| Formula | Symmetry | Case | Functional | Result |
|---|---|---|---|---|
| Mn3Pt | No. 194 | on the lattice of Mn3Pb | r2SCAN | mean distance to the nearest neighbour 2.871 Å; mean distance from the Pt site to its 12 nearest neighbours 2.936 Å |
| CaCoOS | No. 36 | +1.5% shear strain between [010] and [100] | r2SCAN | mean distance to the nearest neighbour 2.071 Å; shortest distance from Ca to its first shell of neighbours 2.270 Å; longest distance from Ca to its first shell of neighbours 2.277 Å |
| CdHg5Te6 | No. 156 | +1.6% uniaxial strain along [0001], other dimensions held | r2SCAN | mean distance to the nearest neighbour 2.859 Å; shortest distance from Te to its first shell of neighbours 2.854 Å; longest distance from Te to its first shell of neighbours 2.873 Å |
| IO3Rb | No. 160 | on the lattice of KIO3 | r2SCAN | mean distance to the nearest neighbour 2.064 Å; mean distance from the Rb site to its 6 nearest neighbours 3.110 Å |
| AlBNP | No. 25 | -3% biaxial strain in the (010) plane, other dimensions held | r2SCAN | mean distance to the nearest neighbour 1.762 Å; shortest distance from Al to its first shell of neighbours 1.878 Å; longest distance from Al to its first shell of neighbours 1.878 Å |
| BaCa3S4 | Cmmm | +3% shear strain between [001] and [100] | r2SCAN | mean distance to the nearest neighbour 2.860 Å; shortest distance from Ba to its first shell of neighbours 3.024 Å; longest distance from Ba to its first shell of neighbours 3.106 Å |
| CdLiPS4 | No. 82 | on the lattice of LiCdPSe4 | r2SCAN | mean distance to the nearest neighbour 2.224 Å; mean distance from the S site to its first shell of neighbours 2.066 Å |
| Al3Sc | No. 166 | on the lattice of YAl3 | r2SCAN | mean distance to the nearest neighbour 2.872 Å; mean distance from the Sc site to its 12 nearest neighbours 3.059 Å |
| BaSSe3Sr5Te2 | No. 8 | -2.4% uniaxial strain along [100], other dimensions held | HSE06 | mean distance to the nearest neighbour 3.114 Å; shortest distance from Ba to its first shell of neighbours 3.176 Å; longest distance from Ba to its first shell of neighbours 3.332 Å |
| FrTe2Y | No. 194 | on the lattice of FrScTe2 | HSE06 | mean distance to the nearest neighbour 3.219 Å; mean distance from the Y site to its 6 nearest neighbours 3.050 Å |
| Ga5P3Sb2 | R3m | on the lattice of In5P3Sb2 | r2SCAN | mean distance to the nearest neighbour 2.578 Å; mean distance from the Ga site to its 4 nearest neighbours 2.673 Å |
| full-Heusler AlCo2Cr | - | +2% biaxial strain in the (001) plane, other dimensions held | r2SCAN | mean distance to the nearest neighbour 2.486 Å; shortest distance from Co to its first shell of neighbours 2.486 Å; longest distance from Co to its first shell of neighbours 2.486 Å |
| As2Ge | No. 205 | on the lattice of SiAs2 | r2SCAN | mean distance to the nearest neighbour 2.415 Å; mean distance from the Ge site to its 6 nearest neighbours 2.538 Å |
| Sb4Se4BrCl3 | P3m1 | -3.6% uniaxial strain along [1-100], other dimensions held | r2SCAN+D3(BJ) | mean distance to the nearest neighbour 2.777 Å; shortest distance from Sb to its first shell of neighbours 2.718 Å; longest distance from Sb to its first shell of neighbours 3.004 Å |
| MoNi | No. 51 | on the lattice of MoPt | r2SCAN | mean distance to the nearest neighbour 2.716 Å; mean distance from the Ni site to its 12 nearest neighbours 2.770 Å |
| K2SeO4 | I4/mmm | on the lattice of K2TeO4 | HSE06 | mean distance to the nearest neighbour 2.071 Å; mean distance from the Se site to its 6 nearest neighbours 1.878 Å |
| Li5PSe | No. 123 | on the lattice of Li5PS | r2SCAN | mean distance to the nearest neighbour 2.508 Å; mean distance from the Se site to its 8 nearest neighbours 2.487 Å |
| 2H-Se2W | No. 194 | -3% uniaxial strain along [0001], other dimensions held | r2SCAN+D3(BJ) | mean distance to the nearest neighbour 2.527 Å; shortest distance from W to its first shell of neighbours 2.527 Å; longest distance from W to its first shell of neighbours 2.527 Å |
| AlAs2B | No. 115 | on the lattice of AlBP2 | PBEsol | mean distance to the nearest neighbour 2.112 Å; mean distance from the As site to its 2 nearest neighbours 2.049 Å |
| InScN2 | I-42d | on the lattice of InGaN2 | r2SCAN | mean distance to the nearest neighbour 2.041 Å; mean distance from the Sc site to its 4 nearest neighbours 2.025 Å |
| InGaZnO4 | R3m | -3% biaxial strain in the (0001) plane, other dimensions held | r2SCAN | mean distance to the nearest neighbour 1.947 Å; shortest distance from Zn to its first shell of neighbours 1.933 Å; longest distance from Zn to its first shell of neighbours 1.952 Å |
| Ba2CaSe3 | No. 164 | on the lattice of Ba2CaTe3 | r2SCAN | mean distance to the nearest neighbour 3.390 Å; mean distance from the Se site to its 6 nearest neighbours 3.422 Å |
| In2SnSTe2 | P3m1 | on the lattice of In2GeSTe2 | r2SCAN | mean distance to the nearest neighbour 2.957 Å; mean distance from the Sn site to its 6 nearest neighbours 3.019 Å |
| alpha-AgGaO2 | - | -3% uniaxial strain along [0001], other dimensions held | r2SCAN | mean distance to the nearest neighbour 1.996 Å; shortest distance from Ag to its first shell of neighbours 2.042 Å; longest distance from Ag to its first shell of neighbours 2.042 Å |
| AuTa3Zn2 | No. 123 | on the lattice of Ta3CuZn2 | r2SCAN | mean distance to the nearest neighbour 2.741 Å; mean distance from the Au site to its 12 nearest neighbours 2.861 Å |
| InS3Sb | No. 12 | +1% biaxial strain in the (100) plane, other dimensions held | r2SCAN+D3(BJ) | mean distance to the nearest neighbour 2.540 Å; shortest distance from In to its first shell of neighbours 2.549 Å; longest distance from In to its first shell of neighbours 2.629 Å |
| LiO4RbSe | No. 216 | on the lattice of CsLiSeO4 | HSE06 | mean distance to the nearest neighbour 1.927 Å; mean distance from the Rb site to its 16 nearest neighbours 3.444 Å |
| Bi2OS2 | P4/nmm | +6.75% shear strain between [001] and [100] | HSE06+D3 | mean distance to the nearest neighbour 2.457 Å; shortest distance from O to its first shell of neighbours 2.300 Å; longest distance from O to its first shell of neighbours 2.351 Å |
| ordered CuGa0.5Al0.5S1.5Se0.5 | No. 1 | on the lattice of Cu2InAlS3Se | r2SCAN | mean distance to the nearest neighbour 2.339 Å; mean distance from the Ga site to its 4 nearest neighbours 2.370 Å |
| Ag3F7Ti | No. 160 | +2% uniaxial strain along [11-20], other dimensions held | r2SCAN | mean distance to the nearest neighbour 2.063 Å; shortest distance from F to its first shell of neighbours 1.918 Å; longest distance from F to its first shell of neighbours 1.982 Å |
| Al2ScZn | F-43m | on the lattice of Mg2ScZn | r2SCAN | mean distance to the nearest neighbour 2.941 Å; mean distance from the Al site to its 8 nearest neighbours 2.941 Å |
| I5In4Rb | No. 87 | +2.25% biaxial strain in the (001) plane, other dimensions held | HSE06 | mean distance to the nearest neighbour 3.499 Å; shortest distance from Rb to its first shell of neighbours 3.562 Å; longest distance from Rb to its first shell of neighbours 3.769 Å |